Calculated properties

Formula; Symmetry; Theory; n; Birefringence Δn; expt.
WO3; P63/mcm; r2SCAN, of the electrons alone, at long wavelengths; 2.244; 0.288; WO3 (P21/c): refractive index = 2.5 (single crystal, 298 K, mean of principal indices, modified Chaulnes method), size of the birefringence = 0.42 (single crystal, 298 K, maximum birefringence, modified Chaulnes method)